r²SCAN run on bismuth indate (BiInO₃) in #15 finished: density of states effective mass for electrons = 0.89 m0, effective density of states in the conduction band at room temperature = 2.1e+19 per cm³, energy separation to the next conduction band = 0.22 eV, hole effective mass = 4.0 m0, hole DOS mass m_dh = 9.0 m0, effective density of states in the valence band at room temperature = 6.8e+20 per cm³
r²SCAN run on NaMnSb in P4/nmm finished: density of states effective mass for electrons = 2.3 m0, effective density of states in the conduction band at room temperature = 8.7e+19 per cm³, energy of the next same-spin conduction band above the lowest conduction band = 0.00 eV, hole effective mass = 0.63 m0, hole DOS mass m_dh = 2.4 m0, effective density of states in the valence band at room temperature = 9.1e+19 per cm³